First-principles data

Formula; Symmetry; Case; measured; Method; ΔEf [eV per atom]
CaIr3BeB; P-6m2; -; -; r2SCAN meta-GGA; -0.58
Sr2UO5; P21/c; -; formation enthalpy = -2632.9 kJ/mol, or -3.411 eV/atom (298 K, solution calorimetry); r2SCAN meta-GGA; -3.40
Li2Pt2B; Pbam; ISPIN = 1; -; r2SCAN meta-GGA; -0.64
LuNiP; I41md; -; -; r2SCAN meta-GGA; -1.28